Computed values

## AgAuGa2S4 in P2221, 2 + 2 superlattice
r2SCAN results
electron band mass: 0.18 m_e

## Mg2ZnAs2 in P3m1
PBEsol results
calculated energy gap: 0.5 eV

## trigonal GaAlN<sub>2</sub> in P3m1, trigonal, 1:1 superlattice
LDA results
average volume per atom: 11 Å³/atom

## orthorhombic Mo<sub>2</sub>B<sub>3</sub> in Cmcm, orthorhombic
r2SCAN+SOC results
remark: doubtful: it includes the strain energy of another functional's geometry
enthalpy of formation: -0.4 eV/atom